Calculations on a neutral arsenic vacancy in hexagonal lithium arsenide (space group P6/mmm) (32 atoms per supercell) with DFT (PBE) (remark: doubtful: the moment doesn't fit the electron count, so bands are partly filled on this k-mesh) yield a cell spin magnetic moment of 0.888 μB and a largest local spin magnetic moment μ_spin of 0.012 μB.
With DFT (PBEsol), we obtain for a neutral N vacancy (site 2 of 4) in α-Si3N4 (space group P31c) (28-atom cell) a cell spin magnetic moment of 1 μB and a largest local spin magnetic moment μ_spin of 0.108 μB.
With DFT (PBE), we obtain for Ga substituting for Sn in CdSnF6 (space group R-3) (under +3% of biaxial strain in the (0001) plane, 1 in 4) a cell spin magnetic moment of 1 μB and a largest local spin magnetic moment μ_spin of 0.142 μB.
With DFT (PBE), we obtain for a neutral nitrogen vacancy in wurtzite gallium nitride (space group P6_3mc) (36 atoms per supercell) (remark: doubtful) a cell spin magnetic moment of 0.421 μB and a largest local spin magnetic moment μ_spin of 0.034 μB.
Calculations on arsenic replacing sulfur in a sheet of GaSBr (doped with 12.5% arsenic) with hybrid DFT (HSE06) (remark: doubtful) yield a cell spin magnetic moment of 0.500 μB and a largest local spin magnetic moment μ_spin of 0.120 μB.
With AM05, we obtain for a neutral Li vacancy (next to 5 Li and 4 N) in Li16Nb2N8O (space group R-3) (27-atom cell) a cell spin magnetic moment of 1 μB and a largest local spin magnetic moment μ_spin of 0.227 μB.
With PBEsol+D3(BJ), we obtain for a neutral silicon vacancy (site 1 of 2) in monoclinic Si3GeO8 (space group C2) (24 atoms per supercell) a cell spin magnetic moment of 4 μB and a largest local spin magnetic moment μ_spin of 0.595 μB.
With DFT (PBEsol), we obtain for a neutral Li vacancy in Li2S (space group Immm) (under +3.6% of biaxial strain in the (110) plane, 24-atom cell) (remark: doubtful) a cell spin magnetic moment of 0.322 μB and a largest local spin magnetic moment μ_spin of 0.047 μB.
With DFT (PBEsol), we obtain for a neutral tin vacancy in cubic barium stannate (40 atoms per supercell) (remark: doubtful: the moment doesn't fit the electron count, so bands are partly filled on this k-mesh) a cell spin magnetic moment of 3.333 μB and a largest local spin magnetic moment μ_spin of 0.316 μB.
Calculations on titanium replacing niobium in double perovskite Ba2ScNbO6 (space group Fm-3m) (doped with 25% titanium) with DFT-LDA (remark: doubtful: the k-mesh, or the interpolation on it, may be too coarse) yield a cell spin magnetic moment of 0.011 μB and a largest local spin magnetic moment μ_spin of 0.001 μB.
With DFT (PBEsol), we obtain for a neutral indium vacancy in trigonal ScIn2Al3N6 (scandium indium aluminum nitride) (space group P31m) (36 atoms per supercell) a cell spin magnetic moment of 3 μB.
Calculations on Zr substituting for Sc (site 2 of 2) in LaSc2RuO6 (space group R3) (25% Zr) with rev-vdW-DF2 yield a cell spin magnetic moment of 0.998 μB and a largest local spin magnetic moment μ_spin of 0.534 μB.